RPBE//rev-vdW-DF2 gives an adlayer of dmbd on Ru(0001) (1.59 nm² cell, dmbd: 2,3-dimethylbutadiene) (remark: not checked against measurements; a forced packing, past saturation) an E_ads per adsorbate at 3.8 nm⁻² (average, negative = bound) of 0.90 eV and an E_ads per adsorbate at 4.4 nm⁻² (average, negative = bound) of 1.61 eV.